| Crystal | Symmetry | Theory | Remark | Result |
|---|---|---|---|---|
| SrBi2HfO6 | R3 | r²SCAN | elastically unstable | elastic constant (C15) -21.7 GPa |
| CaLaFeTiO6 | Pc | r2SCAN+U | - | elastic constant (C11) 313 GPa; elastic constant (C12) 126 GPa; elastic constant (C13) 132 GPa; elastic constant (C22) 285 GPa; elastic constant (C23) 119 GPa; elastic constant (C33) 301 GPa |
| BaFeCr2O8 | C2/m | r2SCAN+U | - | elastic constant (C44) 26.2 GPa; elastic constant (C55) 21.9 GPa; elastic constant (C66) 23.3 GPa; elastic constant (C15) -14.8 GPa; elastic constant (C25) -8.4 GPa; elastic constant (C35) -4.8 GPa |
| MoFeB | Pnma | r²SCAN | - | elastic constant (C11) 480 GPa; elastic constant (C12) 231 GPa; elastic constant (C13) 151 GPa; elastic constant (C22) 437 GPa; elastic constant (C23) 153 GPa; elastic constant (C33) 416 GPa |